First-principles data

Cd3Zn3S4Se2 (P3m1, trigonal), Bi substitutional on Cd (site 2 of 3), 1 in 9 by PBE (remark: doubtful: it includes the strain energy of another functional's geometry) → substitution energy 2.17 eV
zinc aluminate (I4_1/amd, tetragonal), Sn substitutional on Al, 1 in 8 by MACE-MPA-0+D3(BJ) (machine-learned potential) → substitution energy 4.76 eV
Al6C3N2 (R-3m), O substituting for N, 1 in 6 by PBE → substitution energy -1.27 eV
LiFeP (P4/nmm, tetragonal), Cu substitutional on Fe, 1 in 8 by PET-OMat-S (machine-learned potential) → substitution energy 0.94 eV